DFT results

r²SCAN predicts that GeS2Sr (Pm) has an elastic constant (C46) of -1.4 GPa.

HSE06 + SOC gives Cu2ZrTe2Se (C2/m) a undoped carriers of each sign (300 K) of 1.5e+14 per cm³, a undoped carriers of each sign (600 K) of 1.5e+17 per cm³ and a undoped carriers of each sign (900 K) of 2e+18 per cm³.

r²SCAN gives NaPZn (P4/nmm) a strongest infrared line of 206 cm-1, a strongest infrared line's intensity of 885 km/mol, a total infrared intensity of 1105 km/mol and a highest polar longitudinal frequency of 321 cm-1.

r²SCAN gives Mo2O7Zn (P2_1) an electronic permittivity of 3.13, an ionic permittivity of 3.98, a refractive index of 1.77, a birefringence of 0.104, a reflectance below the gap of 0.077 and an electronic polarisability of 17.9 Å³ per formula unit.